Simulation summary

We ran DFT-r2SCAN on Pd8Bi2As (palladium bismuth arsenide) in P4/mmm and found that its As quadrupolar coupling constant C_Q (absolute value) is 19.4 MHz and its maximum arsenic nuclear quadrupole resonance (NQR) frequency is 9.71 MHz.

We ran DFT-r2SCAN on Nb3Co8Al intermetallic in P3m1 and found that its average Bader volume per Nb atom is 14.2 Å³, its average Bader volume per Co atom is 12.6 Å³ and its average Bader volume per Al atom is 9.7 Å³.

When Ca2MgZn2 in C2/c is calculated with DFT-r2SCAN, the shortest Zn–Zn bond length is 2.51 Å, the nearest-neighbour Mg–Zn distance is 2.83 Å and the nearest-neighbour Ca–Zn distance is 3.20 Å.

When BaZn6Al2 in P4/mmm is calculated with DFT-r2SCAN, the 450 nm reflectance is 73 %, the 550 nm reflectance is 66 %, the 633 nm reflectance is 65 % and the 650 nm reflectance is 66 %.

We ran DFT-r2SCAN on Ba8IrIn2 in C2/m and found that its plasma frequency is 1.42 eV, its Fermi-surface rms average of v_F is 2.03 ×10⁵ m/s, its resistivity–mean free path product (ρλ) is 55.1 ×10⁻¹⁶ Ω m², its lowest plasma frequency ω_p is 1.03 eV, its highest plasma frequency ω_p in any direction is 1.72 eV and its figure of merit ρλ along the optimal transport axis is 38.9 ×10⁻¹⁶ Ω m².

We ran r2SCAN+rVV10 on PtInTe4 (platinum indium telluride) in C2/m and found that its electric field gradient (EFG) V_zz at indium nuclei is 5.82 ×10²¹ V/m², its quadrupole asymmetry parameter for indium is 0.37, its In quadrupolar coupling constant C_Q (absolute value) is 109 MHz and its maximum indium nuclear quadrupole resonance (NQR) frequency is 17.9 MHz.

When Zr2ZnAl3 in R-3m is calculated with DFT-r2SCAN, the stiffness matrix element C11 is 257 GPa, the stiffness matrix element C12 is 50.8 GPa, the stiffness matrix element C13 is 54.1 GPa, the stiffness matrix element C33 is 258 GPa, the stiffness matrix element C44 is 102 GPa and the stiffness matrix element C14 is -6.7 GPa.

We ran DFT-r2SCAN on zinc chromate (ZnCrO4) in C2/m and found that its electron effective mass m* is 4.00 m_0.

When Mn3Cr3W2O16 in P1 is calculated with r2SCAN+U, the stiffness matrix element C44 is 65.4 GPa, the stiffness matrix element C55 is 58.2 GPa, the stiffness matrix element C66 is 74.1 GPa, the stiffness matrix element C14 is -0.1 GPa, the stiffness matrix element C15 is 0.2 GPa and the stiffness matrix element C16 is -0.5 GPa.

We ran DFT-HSE06 on ThGe in Fm-3m and found that its calculated E_g^SOC is 0.00 eV.

When RbLiCu2(SO4)2(OH)·H2O in Cm is calculated with r2SCAN+U, the magnetization is 0.052 T.

When CaLa2Au intermetallic in Cmcm is calculated with DFT-r2SCAN, the 450 nm reflectance is 53 %, the 550 nm reflectance is 65 %, the 633 nm reflectance is 65 % and the 650 nm reflectance is 64 %.

We ran DFT-r2SCAN on Mg4Pd15Sb (magnesium palladium antimonide) in P4/mmm and found that its color coordinate L* is 82, its colour parameter a* is 1, its CIE 1976 b* coordinate is -1 and its CIELAB chroma C* is 1.

When YCrF6 (yttrium chromium fluoride) in C2/m is calculated with r2SCAN+U+rVV10 shifted to the HSE06 gap, the index of refraction along b at a wavelength of 589 nm is 1.51, the n at 589 nm along the indicatrix axis 32° from the crystallographic c axis is 1.56 and the real part of the refractive index at 589 nm with the electric field 44° off the a axis is 1.59.

When TlFe2AuBr8 in P-1 is calculated with r2SCAN+U+rVV10, the energy separation to the next valence band of the same spin is 0.07 eV.

We ran DFT-r2SCAN on SrAg8In4 intermetallic in I4/mmm and found that its Im ε_inter at ħω = 0.5 eV is 86, its Im ε_inter at ħω = 0.75 eV is 42, its Im ε_inter at ħω = 1 eV is 40, its Im ε_inter at ħω = 1.25 eV is 32, its Im ε_inter at ħω = 1.5 eV is 26 and its Im ε_inter at ħω = 2 eV is 13.

When Hg3ZrSe2Cl6 (phase not stated) is measured, the density is 5.42 g/cm³ (calculated from lattice parameters, X-ray density). When Hg3ZrSe2Cl6 in P21/c is calculated with r2SCAN+rVV10, the ΔE_hull is 0.0 meV atom⁻¹, the cohesive energy is 3.07 eV per atom, the density is 5.47 g/cm3 and the SOC-corrected formation energy is -1.276 eV per atom.

When CaLa2Cr2Ti2O12 in C2 is calculated with r2SCAN+U, the net spin moment is 0.00 μ_B/atom.

We ran DFT-HSE06 on Mg2Mn3ScS8 (magnesium manganese scandium sulfide) in C2/m and found that its calculated band-gap energy is 0.05 eV.

When Na3PtH4 (sodium platinum hydride) in Cmcm is calculated with DFT-r2SCAN, the plasma frequency is 3.06 eV, the Fermi-surface rms average of v_F is 7.00 ×10⁵ m/s, the resistivity–mean free path product (ρλ) is 38.3 ×10⁻¹⁶ Ω m², the lowest plasma frequency ω_p is 1.38 eV, the highest plasma frequency ω_p in any direction is 4.82 eV and the figure of merit ρλ along the optimal transport axis is 16.8 ×10⁻¹⁶ Ω m².

We ran r2SCAN+U shifted to the HSE06 gap on Ba3Cr2PuO9 in P-3m1 and found that its ordinary-ray index of refraction at a wavelength of 589 nm is 2.53 and its refractive index along the c axis at 589 nm is 2.68.

When Y5Sn11 intermetallic in Immm is calculated with DFT-r2SCAN, the bulk modulus is 63 GPa.

When ScInO3 (scandium indium oxide) in P63/mmc is calculated with r2SCAN shifted to the HSE06 gap, the zero-frequency electronic refractive index is 1.99, the high-frequency dielectric constant is 3.95, the RI at 589 nm is 2.03, the Δn (long-wavelength limit) is 0.045, the Δn at 589 nm is 0.041 and the Abbe value is 31.

We ran r2SCAN+rVV10 on C14H26N2O8 in C2 and found that its valence-band hole effective mass at an angle of 32° to the reciprocal axis c* is 4.5 m_0, its m_h* along b is 9.3 m_0 and its hole mass m_h at 19 degrees from [10−1] is 20 m_0.